formula & space group & system & functional & remark & result \\
\hline
CuFe5Ni6(010) surface & Cmmm & 10.5 Å film & SevenNet-l3i5 (machine-learned potential) & - & surface formation energy 2.10 J/m^2 \\
Na2PdSe2 & Cmc2_1 & Cl on the Se site (site 2 of 2), 8.33% Cl & DFT-LDA & doubtful: the moment doesn't fit the electron count, so bands are partly filled on this k-mesh & net spin magnetisation per cell 0.664 μ_B; maximum local spin moment 0.135 μ_B \\
Co3Si5Zr2 & C2/c & - & HSE06 hybrid DFT & - & average DOS within approximately ±0.4 eV of the Fermi level 0.210 states/eV per atom; spin polarization near EF 1.69 %; maximum local spin moment 0.713 μ_B \\
GeSbV & - & (100) surface slab, about 7 Å thick (on the ordered crystal's own axes) & HSE06 hybrid DFT & - & magnetic moment 0.34 Bohr magnetons per atom \\
2H-BaNiO3 & - & Al on the Ni site, 1 in 6 & HSE06 hybrid DFT & - & substitution energy E_sub -3.36 eV \\
GaAl2Sb3 & P2 & - & DFT (PBEsol) & - & theoretical largest gap near EF 0.638 eV; theoretical HOMO-LUMO gap 0.638 eV \\
Bi2CaO8Ru & P2/m & neutral Ca on the Bi site, 24-atom cell & SOGGA & - & average DOS within approximately ±0.4 eV of the Fermi level 0.361 states/eV per atom \\
Ti6Ge2Si & P31m & Sb substituting for Si, 1 in 6 & DFT (PBEsol) & - & average DOS within approximately ±0.4 eV of the Fermi level 0.706 states/eV per atom \\